When a single Ru adatom on fcc Co(100) is calculated with RPBE (remark: the same calculation in r2SCAN+rVV10 missed its lab check on barriers), the adatom migration barrier for hopping in the most favorable direction is 0.777 eV and the E$_a$ (exchange mechanism, adatom with surface atom) is 1.018 eV.
We ran HSE06 ΔSCF on an O atom (bonded to 2 Si at 1.62 to 1.64 Å with an angle of 142°; 3.5 Å from the defect's centre; 1.4 Å into the amorphous SiO2 from the interface) at a Si dangling bond (backed by three Si, a model of the Pb1 centre) (charge +1; 1.4 Å into the Si from the interface) in a stack of model 2 of the SiO$_2$/Si(001) interface (remark: atoms' shifts narrowly missed their lab check; one small model of the interface) and found that its defect-induced shift in the O 1s binding energy of the same atom is 0.50 eV.
We ran rev-vdW-DF2 on the reaction Ru(cymene)(tmm)(g) + 14 (CH3)2NNH2(g) → Ru(s) + 14 CH3NCH2(g) + 14 HCN(g) + 24 H2(g) (cymene: p-cymene, tmm: trimethylenemethane) (remark: this method missed its lab check, putting depositions too far uphill) and found that its reaction energy (electronic) is 26.58 eV, its ΔG$_{rxn}$ (200 °C, each gas at 1 bar) is -6.05 eV, its ΔG$_{rxn}$ (300 °C, each gas at 1 bar) is -11.40 eV and its ΔG$_{rxn}$ (400 °C, each gas at 1 bar) is -16.83 eV.
We ran RPA@PBEsol//r2SCAN+rVV10 on HCl on clean InP(110) (non-dissociative adsorption, θ = 0.68 nm⁻²) (remark: not checked against measurements; at best metastable, as a reacted form is lower in r2SCAN+rVV10) and found that its adsorption energy E$_{ads}$ (negative = exothermic) is -0.25 eV.
We ran CCSD(T)//ωB97X-D3(BJ) on the gas-phase dissociation InH2(iPr) → InH2 + iPr (remark: not checked against measurements) and found that its bond dissociation energy at 0 K is 2.36 eV.
When an isolated pair of neutral Al and Hf atoms (lowest electronic state found, classical scattering by the repulsive part of the potential, by centre-of-mass energy) is calculated with scalar-relativistic PBE0 (remark: not checked against measurements), the elastic momentum-transfer cross section Q$_m$ at 100 eV is 3.92 Å², the elastic momentum-transfer cross section Q$_m$ at 300 eV is 2.32 Å², the elastic momentum-transfer cross section Q$_m$ at 1000 eV is 1.18 Å² and the elastic momentum-transfer cross section Q$_m$ at 3000 eV is 0.596 Å².
We ran LAK on r2SCAN geometries on a Ga atom (neighbours O at 1.84, 1.87, 1.91, 1.97 and 2.08 Å; nearest metal Ga at 2.89 Å; 4.48 Å from the defect) at an O vacancy (charge +1; the missing O was bonded to 1 Ga and 2 Zn; nearest metals Ga at 1.9 Å, Zn at 2.3 Å, Zn at 2.5 Å, Ga at 3.3 Å and Ga at 3.5 Å) in amorphous ternary oxide containing gallium and zinc in a mole ratio of 5 to 1 (remark: a learned potential made the glass; this form is never the stable one in HSE06) and found that its spin-up minus spin-down s-electron count in the atomic PAW sphere is 0.002 electrons, its p-orbital spin population in the atom's PAW sphere is 0.002 electrons and its d-orbital spin population in the atom's PAW sphere is 0.001 electrons.
We ran transition-state theory with Eckart tunneling on r2SCAN-D4//ωB97X-D3(BJ) on the gas-phase reaction Rh(Me-amd)(CO) + H$_2$O → RhH(Me-amd)(OH)(CO) (Me-amd: N,N'-dimethylacetamidinate) (remark: the same calculation in ωB97M-V missed its lab check on rates; may be far slower at low pressure) and found that its common logarithm of the high-pressure limiting rate coefficient in cm³ molecule⁻¹ s⁻¹ at 100 °C is -11.9, its common logarithm of the high-pressure limiting rate coefficient in cm³ molecule⁻¹ s⁻¹ at 200 °C is -12.2, its common logarithm of the high-pressure limiting rate coefficient in cm³ molecule⁻¹ s⁻¹ at 300 °C is -12.5 and its common logarithm of the high-pressure limiting rate coefficient in cm³ molecule⁻¹ s⁻¹ at 400 °C is -12.6.
We ran DFT (r2SCAN) on an O atom (bonded to 3 In; to 4 In without the defect; 2.93 Å from the defect) at an O vacancy holding one H (charge +1; as H on metal; the missing O was bonded to 2 In and 1 Ga; nearest metals In at 2.0 Å, In at 2.2 Å, Ga at 2.9 Å, In at 3.3 Å and In at 3.9 Å) in amorphous In-Ga-Zn oxide (In:Ga:Zn = 4:1:1) (remark: not checked against measurements; a learned potential made the glass; includes a lasting rearrangement of the glass; without the cell's charged background, about 0.2 eV higher per unit of positive charge; with the core hole its sign may differ) and found that its O 1s binding energy shift without final-state effects, relative to the O average in the defect-free film is -0.40 eV and its defect-induced initial-state shift in the O 1s binding energy of the same atom is -0.13 eV.
When gaseous Fe(CO)2⁻ (doublet, anion of: dicarbonyliron) is calculated with ωB97X-D3(BJ) (remark: a ground state's spin is unsure), the vibrational zero-point energy is 0.399 eV, the lowest normal-mode frequency (harmonic) is 71 1/cm and the highest harmonic vibrational frequency is 1930 1/cm.
We ran r2SCAN+rVV10 on one H2O molecule in Al$_2$SiO$_5$ in non-crystalline form (solute at rest in its lowest-energy site in one amorphous cell, centred 2.09 Å from the nearest atom of the solute-free host, minimum solute–host separation r(H–O) = 1.47 Å) (remark: a learned potential made the glass; bonds of the glass change; for the intact gas, which may also react with the glass) and found that its 7th highest harmonic vibrational wavenumber of the guest in the rigid glass is 560 1/cm, its 8th highest harmonic vibrational wavenumber of the guest in the rigid glass is 390 1/cm and its 9th highest harmonic vibrational wavenumber of the guest in the rigid glass is 220 1/cm.
When Ga in place of one Si atom 3.1 Å below the Ni-terminated δ-Ni2Si(100) surface (axes b < a < c) is calculated with RPBE on rescaled rev-vdW-DF2 geometries (remark: the same calculation in rev-vdW-DF2 missed its lab check on pure metals; the clean slab may be magnetic), the E$_{form}$(Ga_Si) with respect to GaH$_3$(g) − 3/2 H$_2$(g) and solid Si is -0.49 eV.
When the reaction [C2H3O2]* + HfCp(OMe)3 → OMe* + [C2H3O2]Hf(C5H5)(OMe)2 (HfCp(OMe)3 = (cyclopentadienyl)trimethoxohafnium) at a full inhibitor layer of acetic acid (bound by AcOH + OH* → C2H3O2* + H2O; 3.4 per nm²) on amorphous SiO$_2$ with 4.1 OH per 100 Å² of surface (lateral cell area: 1.45 nm²) is calculated with HSE06-D3(BJ)//r2SCAN+rVV10 (remark: not checked against measurements; one patch of a glass that a learned potential made; the slab has a lower form), the E$_{TS}$ relative to the separated reactants is 0.05 eV, the E$_{TS}$ − E$_{IS}$, with the adsorbed state as initial state (IS) is 0.80 eV, the reaction energy from the separated reactants to the adsorbed products is -1.27 eV and the ΔE, separated reactants → separated products is -0.34 eV.
We ran PBEsol ΔSCF on r2SCAN geometries on a Si atom (bonded to 4 O at 1.60 to 1.63 Å; 5.4 Å into the amorphous SiO2 from the electrode's outer plane) in a stack of TaN(001)/a-SiO$_2$/TaN(001) MIM structure with 4.0 added oxygen atoms per nm² (remark: atoms' shifts narrowly missed their lab check; one small model of the interface; the oxide's binding energies are probably too high) and found that its XPS binding energy of Si 2p with respect to the Fermi level, calibrated to a single experimental line is 103.28 eV.
We ran DFT (r2SCAN) on Sb vacancy at the intrinsic (111) stacking fault of gallium antimonide (space group F-43m) (q = +1) (remark: not checked against measurements) and found that its dopant segregation energy at the site closest to the fault plane, taken from the side of the polar fault with the lower dopant energy, negative values meaning segregation is favored is -0.067 eV.
When an O atom (bonded to 1 In and 2 Ga; to 2 In and 2 Ga without the defect; 2.01 Å from the defect) at interstitial H (charge -1; as a hydroxyl; nearest metals Ga at 2.5 Å, In at 2.5 Å, Ga at 2.5 Å, Ga at 2.8 Å and In at 2.9 Å) in amorphous ternary oxide containing indium and gallium in a mole ratio of 1 to 5 is calculated with DFT (r2SCAN) (remark: not checked against measurements; a learned potential made the glass; metals trap two of the electrons, and in HSE06 such forms are almost never as stable as charge +1; without the cell's charged background, about 0.2 eV higher per unit of positive charge; with the core hole its sign may differ), the O 1s binding energy shift without final-state effects, relative to the O average in the defect-free film is -0.09 eV and the defect-induced initial-state shift in the O 1s binding energy of the same atom is -0.11 eV.
When an Ag dopant on a Si site in tantalum disilicide (space group P6$_2$22) (chemical potentials bounded by the elemental phases or spontaneous vacancy formation, competing compounds not considered) is calculated with DFT (r2SCAN) (remark: not checked against measurements), the defect formation energy of dissolved Ag, Ta-rich chemical potentials, bulk Ag reference is 1.33 eV and the defect formation energy of dissolved Ag, Si-rich chemical potentials, bulk Ag reference is 2.02 eV.
When an O atom (bonded to 3 In; 3.24 Å from the defect) at interstitial H (charge +1; as a hydroxyl; nearest metals In at 2.6 Å, In at 2.6 Å, In at 2.8 Å, Ga at 3.3 Å and In at 3.3 Å) in am-InGaZnO$_4$ is calculated with DFT (r2SCAN) (remark: not checked against measurements; a learned potential made the glass; without the cell's charged background, about 0.2 eV higher per unit of positive charge; with the core hole its sign may differ), the O 1s binding energy shift without final-state effects, relative to the O average in the defect-free film is -0.34 eV and the defect-induced initial-state shift in the O 1s binding energy of the same atom is 0.09 eV.
We ran rev-vdW-DF2 on a bilayer of GaSe-type Ga2SSe (Se-Ga-Ga-S from the bottom) on H-MoTe2 in AbA CaaC stacking (stacking order: bottom → top, anions: uppercase, in-plane lattices: strained to match) (remark: not checked against measurements) and found that its energy of the valence band top measured from the vacuum level above is -5.362 eV and its CBM vs. vacuum (top surface) is -4.403 eV.
We ran DFT-LDA on the 4-formula-unit SrTiO$_3$ perovskite supercell with 1 Hf substituted for Ti (pseudomorphic (001) film on SrMoO$_3$, P1 symmetry) (remark: not checked against measurements; for one orientation of the dopants) and found that its calculated energy gap is 2.30 eV.
When gaseous MoOF (N$_2$ bath gas at 100 Pa, reactant at 10 Pa) is calculated with unimolecular rate theory on ωB97M(2)//PBE0-D3(BJ) (remark: the same calculation in ωB97M-V missed its lab check on main-group rates), the lg(k$_{upper}$ / s⁻¹) at 100 °C, one-step unimolecular decomposition, sum over channels is -72.1, the lg(k$_{upper}$ / s⁻¹) at 200 °C, one-step unimolecular decomposition, sum over channels is -54.8, the lg(k$_{upper}$ / s⁻¹) at 300 °C, one-step unimolecular decomposition, sum over channels is -43.6 and the lg(k$_{upper}$ / s⁻¹) at 400 °C, one-step unimolecular decomposition, sum over channels is -35.7.
When the homogeneous gas-phase silylation step RhCl(CO)$_2$ + Si$_2$H$_6$ → Rh(SiH$_3$)(CO)$_2$ + SiH$_3$Cl is calculated with transition-state theory with Eckart tunneling on r2SCAN-D4//ωB97X-D3(BJ) (remark: not checked against measurements; in ωB97M-V at 300 °C it's limited by collisions, so only an upper bound; overstated, as the saddle lies below the reactants), the common logarithm of the high-pressure limiting rate coefficient in cm³ molecule⁻¹ s⁻¹ at 100 °C is -9.5, the common logarithm of the high-pressure limiting rate coefficient in cm³ molecule⁻¹ s⁻¹ at 200 °C is -9.4, the common logarithm of the high-pressure limiting rate coefficient in cm³ molecule⁻¹ s⁻¹ at 300 °C is -9.4 and the common logarithm of the high-pressure limiting rate coefficient in cm³ molecule⁻¹ s⁻¹ at 400 °C is -9.4.
When the band of the antisymmetric Si-N stretch of NH bonded to two Si (mixed with the bend of NH bonded to two Si; motion of the slab's own bonds; 9 modes per cell) on β-Si3N4(0001) with 6.0 Cl and 6.0 NH per nm² (lateral cell size 1.5 nm²) is calculated with rev-vdW-DF2 (remark: such values missed their lab check in r2SCAN+rVV10), the harmonic band position averaged over modes with intensities as weights is 942 1/cm.
When the bond scission of adsorbed HCHO that gives HCO* and H* on rhodium (211) is calculated with optB88-vdW//rev-vdW-DF2 (remark: not checked against measurements), the energy of reaction with all species adsorbed separately is -0.31 eV.